Calculated properties

crystal & case & functional & remark & Hf-O bond length (min) [angstrom] & length of the longest hafnium–oxygen bond [angstrom] & r(Hf_surf–O_ads) [angstrom] \\
\hline
clean monoclinic HfO2(001) surface & surface Hf atom (bonded to 5 O, and to O of the adsorbate; 0.9 Å below the adsorbate-free surface's top heavy atom) beside reacted acetic acid (split into C2H3O (on Hf and O) and OH (on Hf)), adsorbed at an areal density of 0.95/nm² & r2SCAN+rVV10 & the surface is metastable, as it has a lower form; other products may be lower & 2.04 & 2.25 & 2.11 \\